First-principles data

crystal, space group, system, method, density of states within about 0.2 eV of the Fermi energy [states/eV per atom]
tetragonal Hf3Mo2Pd, P4/mmm, on the lattice of Nb3Mo2Pd, revTPSS, 0.873